DFT results

Crystal; Symmetry; Functional; Remark; net spin moment [μB/atom]
Mg3TiO2(BO3)2; Pmc21; r²SCAN; -; 0.00
HgGeS; Pmmn, #59; r²SCAN+rVV10; -; 0.00
Sn8IrW7O32; P1, #1; r²SCAN; the magnetic order is undecided; 0.02
Ni6Zn3In; P2_1/m, #11; r²SCAN+rVV10; -; 0.00
Mn5GeSi2; Cmcm, #63; r²SCAN; -; 1.79
Mg2SnF6; C2/c, #15; HSE; -; 0.00
KScS2; R-3m, #166; r²SCAN+rVV10; -; 0.00
Tc3FeAl4; Pmma, #51; r²SCAN; -; 0.00